DFT results

CaF₂(111) (fluorite type)–Y(0001) interface / r2SCAN+rVV10 (remark: this method failed a lab check: a work of adhesion's change between two substrates) / work of separation W_sep 0.740 J m⁻² / work of adhesion (capped at twice the metal surface energy) 0.743 J m⁻² / equilibrium wetting angle θeq 113 deg